Relaxed structures from a DFT study of As on N's site next to interstitial Be in GaN (P63mc)

They can include metastable forms, forms that only their symmetry keeps from distorting, and reference structures, such as a clean host or a free molecule. Many lattices were held, and may come from another functional. Learned potentials proposed many of the starting structures, and made any amorphous part.

A supercell with the defect (1 As, 1 Be, 78 Ga and 77 N atoms, charge +2), relaxed in r2SCAN:
157
Lattice="11.1438 -2.7574 5.1846 -1.592 -8.2721 10.3692 6.3679 -5.5148 -10.3692" pbc="T T T"
N 7.954 -6.432 -8.39
Ga 6.354 -7.355 -7.777
N 6.354 -7.354 -5.839
N 9.57 -7.365 -5.837
N 12.729 -7.343 -5.792
N 4.764 -4.604 -5.844
Ga 7.96 -6.465 -5.256
Ga 6.375 -9.178 -5.182
Ga 9.543 -9.193 -5.173
Ga 4.776 -6.432 -5.186
Ga 11.133 -6.425 -5.174
N 7.953 -6.494 -3.32
N 6.313 -3.652 -3.316
N 6.359 -9.207 -3.232
N 9.555 -9.206 -3.229
N 12.73 -9.191 -3.209
N 15.908 -9.195 -3.227
N 4.77 -6.426 -3.23
N 11.137 -6.429 -3.217
N 3.142 -3.663 -3.241
Ga 7.957 -4.601 -2.927
Ga 4.766 -10.119 -2.596
Ga 7.959 -10.11 -2.595
Ga 11.144 -10.124 -2.59
Ga 14.322 -10.113 -2.577
Ga 6.359 -7.363 -2.618
Ga 9.542 -7.367 -2.624
Ga 15.912 -7.355 -2.601
Ga 12.741 -7.35 -2.601
Ga 4.761 -4.586 -2.604
N 9.597 -7.455 -0.657
N 6.303 -7.446 -0.65
N 11.264 -4.585 -0.657
N 6.361 -12.871 -0.635
N 4.745 -10.15 -0.648
N 11.173 -10.15 -0.642
N 7.955 -10.119 -0.64
N 14.331 -10.113 -0.63
N 12.753 -7.362 -0.639
N 3.177 -7.348 -0.645
N 4.672 -4.584 -0.646
As 7.96 -4.598 -0.648
N 3.169 -1.829 -0.635
Ga 11.169 -6.45 -0.105
Ga 4.762 -11.97 0.004
Ga 11.159 -11.976 -0.003
Ga 14.329 -11.95 0.003
Ga 7.95 -11.948 0
Ga 6.329 -9.265 -0.012
Ga 9.587 -9.275 -0.012
Ga 12.741 -9.206 -0.008
Ga 7.938 -6.757 0.015
Ga 4.764 -6.425 -0.006
Ga 14.34 -6.428 -0.012
Ga 3.101 -3.668 -0.007
Ga 1.608 -0.9 0.047
Ga 6.109 -3.535 0.101
Be 9.506 -5.497 1.636
N 9.532 -14.691 1.946
N 11.157 -11.978 1.947
N 9.565 -9.254 1.945
N 3.196 -9.181 1.936
N 6.387 -9.171 1.939
N 12.712 -9.175 1.947
N 1.605 -6.425 1.944
N 4.807 -6.418 1.95
N 10.968 -6.338 1.914
N 3.144 -3.675 1.943
N 7.952 -11.954 1.951
N 4.773 -11.945 1.952
N 14.323 -11.948 1.955
N 8.101 -6.404 2.002
N 9.59 -3.827 2.007
N 6.249 -3.614 2.033
Ga 6.361 -12.865 2.595
Ga 9.55 -12.863 2.584
Ga 12.747 -12.887 2.59
Ga 11.164 -10.158 2.6
Ga 4.78 -10.097 2.575
Ga 7.948 -10.131 2.585
Ga 14.323 -10.104 2.589
Ga 3.193 -7.351 2.583
Ga 6.362 -7.356 2.613
Ga 12.714 -7.35 2.572
Ga 1.572 -4.597 2.607
Ga 4.694 -4.599 2.635
Ga 3.182 -1.84 2.59
Ga 6.33 -1.777 2.64
Ga 9.568 -7.541 2.735
Ga 7.773 -4.498 2.701
Ga 11.31 -4.524 2.735
N 14.317 -15.652 4.545
N 6.37 -12.863 4.548
N 9.57 -12.873 4.527
N 12.742 -12.879 4.537
N 1.647 -10.112 4.534
N 4.797 -10.089 4.516
N 7.972 -10.091 4.525
N 11.146 -10.12 4.545
N 3.199 -7.346 4.535
N 6.379 -7.35 4.544
N 12.671 -7.349 4.511
N 9.547 -7.376 4.617
N 1.592 -4.59 4.55
N 4.764 -4.602 4.571
N 7.931 -4.593 4.589
N 11.156 -4.596 4.618
Ga 4.747 -11.927 5.117
Ga 7.991 -11.932 5.119
Ga 12.733 -14.704 5.193
Ga 11.158 -11.96 5.18
Ga 14.323 -11.948 5.173
Ga 3.217 -9.18 5.178
Ga 6.381 -9.197 5.186
Ga 9.562 -9.228 5.229
Ga 12.73 -9.193 5.178
Ga 1.617 -6.424 5.184
Ga 4.779 -6.438 5.197
Ga 7.947 -6.441 5.219
Ga 11.129 -6.441 5.231
Ga 6.331 -3.661 5.225
Ga 9.538 -3.68 5.21
N 12.737 -14.702 7.137
N 8.006 -11.923 7.052
N 11.167 -11.945 7.129
N 3.199 -9.183 7.13
N 6.377 -9.202 7.14
N 1.603 -6.428 7.134
N 4.787 -6.445 7.141
N 9.567 -9.196 7.161
N 7.956 -6.437 7.154
N 11.133 -6.436 7.156
Ga 9.568 -12.85 7.743
Ga 12.756 -12.863 7.767
Ga 1.632 -10.102 7.784
Ga 4.779 -10.115 7.77
Ga 7.97 -10.114 7.768
Ga 11.166 -10.111 7.779
Ga 6.37 -7.365 7.789
Ga 9.547 -7.354 7.791
Ga 0.025 -7.327 7.786
Ga 3.191 -7.347 7.775
N 11.172 -10.102 9.734
N 4.728 -10.042 9.728
N 8.021 -10.022 9.733
N 6.38 -7.372 9.738
N 3.172 -7.324 9.724
N 9.566 -7.322 9.736
Ga 11.24 -11.936 10.361
Ga 8.232 -11.783 10.392
Ga 6.365 -9.204 10.373
Ga 3.149 -9.138 10.368
Ga 9.61 -9.133 10.371
N 11.195 -11.923 12.32
N 6.372 -9.236 12.329
N 9.548 -9.222 12.324
Ga 7.963 -10.115 12.985
